First-principles data

* amorphous Ga$_2$O$_3$, Ga atom (bonded to 4 O at 1.85 to 1.93 Å), defect-free, melt-quenched sample 3: r²SCAN (remark: such values missed their lab check; a learned potential made the glass) ⁷¹Ga quadrupolar coupling constant C_Q 24.8 MHz, asymmetry parameter η of the electric field gradient tensor 0.61